Computed values

At the PET-OMat-S (machine-learned potential) level, Hf substituting for Zr in Zr2Ta2WC5 (space group C2/m) (1 in 6) shows a substitution energy of -0.13 eV.

At the r2SCAN level, Cd at the Pd position in A15 PdTi<sub>3</sub> (1/8 substitution) shows a substitution energy of 1.37 eV.

At the PBEsol level, Rh substituting for Zr in cubic BaZrO3 (space group Pm-3m) (1 in 7) (remark: doubtful: two programs disagree under PBEsol) shows a substitution energy of 8.28 eV.

According to MACE-MPA-0 (machine-learned potential), N substituting for O (site 1 of 3) in Y3O4Cl (space group Cmcm) (1 in 16) has a substitution energy of 5.26 eV.

At the r²SCAN+rVV10 level, Ir at the Co position in CaF2-type CoSi<sub>2</sub> (1/8 substitution) shows a substitution energy of -0.09 eV.

According to PBEsol, Si substituting for C in Hf4GaGeC2 (space group P-6m2) (1 in 8) has a substitution energy of 3.11 eV.

According to PBEsol, Al at the Sn position in stannite SnHgCu<sub>2</sub>S<sub>4</sub> (1/4 substitution) has a substitution energy of -1.45 eV.

According to HSE06, In at the Ti position in LiNbO3-type TiMgO<sub>3</sub> (1/8 substitution) (remark: doubtful: it includes the strain energy of another functional's geometry) has a substitution energy of 8.06 eV.

According to MACE-MPA-0 (machine-learned potential), Ca at the Na position in AgNa<sub>2</sub>P (space group Cmcm) (1/16 substitution) has a substitution energy of -0.98 eV.

At the vdW-DF3-opt1 level, Al at the Ge position in ZnCu<sub>2</sub>GeTe<sub>4</sub> (space group I-4) (1/5 substitution) (remark: doubtful: it includes the strain energy of another functional's geometry) shows a substitution energy of -1.09 eV.

According to optPBE-vdW, Mo at the Zr position (site 1 of 4) in Ti<sub>3</sub>Zr<sub>5</sub>N<sub>8</sub> (space group Cmm2) (1/10 substitution) (remark: doubtful: it includes the strain energy of another functional's geometry) has a substitution energy of 2.88 eV.

According to r²SCAN-L, Si at the Al position in AlGa<sub>5</sub>Sb<sub>6</sub> (space group Pmm2) (1/4 substitution) (remark: doubtful: it includes the strain energy of another functional's geometry) has a substitution energy of 1.37 eV.

According to PBEsol, C substituting for Ge (site 5 of 5) in Sn3Ge5Si4 (space group Cm) (1 in 15) (remark: doubtful) has a substitution energy of 1.88 eV.

At the MACE-MPA-0 (machine-learned potential) level, As at the Ti position in A15 PtTi<sub>3</sub> (1/24 substitution) shows a substitution energy of -0.11 eV.

At the r2SCAN level, Cr at the P position in chalcopyrite-type CuPN<sub>2</sub> (1/8 substitution) shows a substitution energy of -0.06 eV.

At the SCAN+rVV10 level, Bi at the Pt position (site 2 of 2) in Pt<sub>3</sub>VTe<sub>8</sub> (space group P-3m1) (1/9 substitution) (remark: doubtful: it includes the strain energy of another functional's geometry) shows a substitution energy of 2.28 eV.